[HSE06] Ba3P2S8 [P21/c]: computed energy band gap = 3.22 eV
[r²SCAN] tetragonal AuTi2Zn2 [#127]: Ti-projected spin moment magnitude from a calculation with spin-orbit coupling = 0.33 Bohr magnetons
[r2SCAN+rVV10] triclinic C15H12Ag2N4O6S [#2]: S-site V_zz = -20.1 ×10²¹ V/m², S quadrupolar asymmetry parameter η_Q = 0.60, magnitude of the S quadrupole coupling constant = 33.7 MHz, highest S NQR frequency = 17.8 MHz
[r²SCAN] tetragonal Pd15SbZn4 [#123]: ε″ (interband, 3 eV) = 11, ε″ (interband, 5 eV) = 5.4
[r²SCAN] tetragonal Mg4Pt15Sc [#123]: Sc 3d PDOS per atom integrated over occupied states = 1.9, occupied Sc 3d band centre relative to E_F = -3.10 eV, Pt 5d PDOS per atom integrated over occupied states = 9.0, occupied Pt 5d band centre relative to E_F = -3.33 eV
[r²SCAN] cubic Cr3Si [#223]: volume-normalized absorption cross section of a small nanosphere in water (400–700 nm) = 8.6 μm²/μm³, volume-normalized absorption cross section of a small nanosphere in water (700–1350 nm) = 3.1 μm²/μm³
[r²SCAN] rhombohedral Au8Ca3Pd [#160]: Pd 4d PDOS per atom integrated over occupied states = 9.7, occupied Pd 4d band centre relative to E_F = -1.81 eV, Au 5d PDOS per atom integrated over occupied states = 9.8, occupied Au 5d band centre relative to E_F = -4.88 eV
[r²SCAN] orthorhombic IrMgPt2 [#65], Ir-193 Moessbauer spectrometry: isomer shift (IS) at the Ir site relative to Ir metal = -0.36 mm/s
[r²SCAN] rhombohedral AlGa3O6 [#148]: Bader volume averaged over Ga sites = 7.0 Å3, Bader volume averaged over Al sites = 3.3 Å3, Bader volume averaged over O sites = 11.5 Å3
[r²SCAN] monoclinic FePt8Zn2 [#12]: μ_0M_s = 0.32 T, spin polarization at E_F = -15 %
[r²SCAN] orthorhombic Al3Rh4Zn [#47]: Zn-site V_zz = 1.00 ×10²¹ V/m², Zn quadrupolar asymmetry parameter η_Q = 0.62, magnitude of the Zn quadrupole coupling constant = 2.96 MHz, highest Zn NQR frequency = 0.834 MHz
[HSE06] monoclinic CuFeLa2O6 [#14]: computed energy band gap = 1.38 eV
[r²SCAN] orthorhombic Cu2GeS2Te [#44]: Bader volume averaged over Cu sites = 14.5 Å3, Bader volume averaged over Ge sites = 16.4 Å3, Bader volume averaged over Te sites = 32.5 Å3, Bader volume averaged over S sites = 23.6 Å3
[r²SCAN] SrNi2 [C2/m]: resistivity–mean free path product along the worst axis = 63.1 ×10⁻¹⁶ Ω m²
[r²SCAN] orthorhombic MgSiZn [#62]: Zn 3d PDOS per atom integrated over occupied states = 10, occupied Zn 3d band centre relative to E_F = -8.14 eV, Si 3p PDOS per atom integrated over occupied states = 4.3, occupied Si 3p band centre relative to E_F = -3.30 eV
[r²SCAN] tetragonal CoMgRhZr [#99]: reflectance (λ = 450 nm) = 47 %, reflectance (λ = 550 nm) = 48 %, reflectance (λ = 633 nm) = 51 %, reflectance (λ = 650 nm) = 51 %